DFT results

crystal & system & theory & average Born effective charge of La [e] & average Born effective charge of Zr [e] & average Born effective charge of V [e] & average Born effective charge of O [e] \\
\hline
polar orthorhombic (Pca21) ZrO2 with La on 3.12% of the cation sites and V on 3.12% of the cation sites & stress-free, one quasi-random Zr30LaVO64 cell & r2SCAN+rVV10 & 4.38 & 5.40 & 5.64 & -2.69 \\